First-principles data

Formula & Symmetry & System & Method & Remark & Result & measured \\
\hline
Hf2Re3Fe & R-3m & - & optPBE-vdW & - & DOS near E_F (about ±0.2 eV) 0.911 states/eV per atom; electron spin polarization in an energy window around E_F -15.82 %; maximum site-projected spin moment 1.866 μ_B & - \\
orthorhombic K₂SI₃Br₃ & Fmm2, No. 42 & biaxially strained by +0.8% in the (001) plane & HSE & - & calculated energy gap 1.52 eV & - \\
YB2 & P6/mmm & on the lattice of NpB2 & PET-OMat-S (machine-learned potential) & - & shear modulus (VRH average) 156.5 GPa; polycrystalline Young's modulus (Hill) 371.8 GPa; elastic modulus C11 420.0 GPa; elastic modulus C12 118.6 GPa; elastic modulus C13 92.53 GPa; elastic modulus C33 351.1 GPa & - \\
Cu3ZnAl2 & Imma & - & MACE-MPA-0 (machine-learned potential) & without LO-TO splitting & ω_max(Γ) 310 1/cm & - \\
CsCl-type UAs & - & - & GGA-PBEsol & - & bulk modulus 112 GPa & bulk modulus 121.6 GPa (8-coordinate, high-pressure phase) \\
hexagonal SrPtAg₄ & P6̄m2, No. 187 & - & GGA-PBEsol & - & V/N 20.1 Å³ per atom & - \\
cubic Mo₄MnGaSe₈ & F4̄3m, No. 216 & biaxially strained by -3% in the (111) plane & PBEsol+DMFT & - & maximum long-time d-shell magnetic moment in the paramagnetic phase 3.193 μ_B; largest instantaneous d-shell magnetic moment 3.374 μ_B & - \\
NaClF & I4/mmm & +1.6% biaxial strain in the (110) plane & HSE & - & calculated energy gap 3.60 eV & - \\
Y2MnZn4Ga3 & P-4m2 & - & PET-OMat-S (machine-learned potential) & - & formation energy from the elements -0.35 eV atom⁻¹ & - \\
monoclinic SrAuO₂ & C2/m, No. 12 & - & GW (G0W0 from LDA) & - & calculated lowest direct band-gap energy E_dir 3.258 eV & - \\
Cu2Pb2PBi3 & C2 & - & HSE & - & DOS near E_F (about ±0.2 eV) 0.160 states/eV per atom & - \\
monoclinic VMoCr₂C₂ & Pm, No. 6 & - & GGA-PBEsol & - & θ_D from elastic constants 704.8 K & - \\